Simulation summary

| crystal | symmetry | functional | imaginary part of the dielectric constant due to interband transitions at 3 eV | imaginary part of the dielectric constant due to interband transitions at 5 eV |
|---|---|---|---|---|
| Y6Pt2Zn | Immm, no. 71 | r²SCAN | 8.4 | 7.2 |